Compound, Space group, System, Method, Remark, Result
HfZrO₄, "Pc, No. 7", "La_Hf-Ga_Hf, polar orthorhombic phase, Hf and Zr in alternate (001) planes, charge -2, atom: O with 1 Ga at 1.91 Å, 1 Zr at 2.04 Å and 1 La at 2.30 Å, 1.9 Å from the defect", HSE06 ΔSCF on r²SCAN geometries, such values missed their lab check, O 1s BE shift referenced to the same crystallographic site in the pristine host -0.53 eV; ΔE_B(O 1s) relative to the perfect-crystal O site average -0.77 eV
Al₂O₃/4H-SiC(0001) interface, -, "O atom (bonded to 1 H at 0.97 Å, 1 Si at 1.73 Å and 1 Al at 1.93 Å; bonded to the added H; 0.8 Å into the amorphous Al2O3 from the interface at the Si face (0001) of 4H-SiC) at interstitial H (charge +1; 1.2 Å into the amorphous Al2O3 from the interface at the Si face (0001) of 4H-SiC) in a stack", r²SCAN ΔSCF on HSE06 geometries, atoms' shifts narrowly missed their lab check; one small model of the interface, O 1s core-level shift relative to the same atom in the defect-free structure 3.70 eV